Computed values

* sinoite (Si2ON2), Ta at the Si position (Ta_Si), growth conditions chosen to minimise the dopant's formation energy, chemical potentials of -1.46 eV (Ta) and -1.41 eV (Si) referenced to the elements: r²SCAN with HSE06 band edges (remark: not converged with the cell's size; not checked against measurements) E_f(q = +1, EF = E_VBM) -0.85 eV, E_f(q = 0, EF = E_VBM) 3.00 eV, E_f(q = -1, EF = E_VBM) 8.35 eV, E_f(q = -2, EF = E_VBM) 13.19 eV, defect formation energy with EF halfway between the VBM and CBM 2.45 eV
* rhombohedral LiNbO3 (No. 161), Si in an interstitial position (Si_i), at the chemical-potential limit giving the lowest formation energy, Δμ(Si) = -1.95 eV (elemental reference): r²SCAN with HSE06 band edges (remark: a lower state may be missing; the guest may have taken a host atom's site; not checked against measurements) E_f(q = +4, EF = E_VBM) -13.15 eV, defect formation energy with EF halfway between the VBM and CBM -3.09 eV
* hexagonal InN, H at the N position (H_N), growth conditions Δμ_H = -0.71 eV and Δμ_N = -0.2 eV, measured from the elemental solids or gases: r²SCAN with HSE06 band edges (remark: an unsure finite-size correction; not checked against measurements) E_f(q = +2, EF = E_VBM) -0.26 eV, defect formation energy with EF halfway between the VBM and CBM 0.42 eV
* diamond cubic Si (No. 227), substitutional Ni (Ni_Si), growth conditions chosen to minimise the dopant's formation energy, chemical potentials of -1.05 eV (Ni) and 0 eV (Si) referenced to the elements: r²SCAN with HSE06 band edges (remark: an unsure finite-size correction; not checked against measurements) E_f(q = -3, EF = E_VBM) 6.79 eV